| compound | functional | elastic stiffness coefficient c$_{33}$ [GPa] | elastic stiffness coefficient c$_{44}$ [GPa] | elastic stiffness coefficient c$_{66}$ [GPa] |
|---|---|---|---|---|
| cubic perovskite barium metastannate | r2SCAN | 292 | 104 | 104 |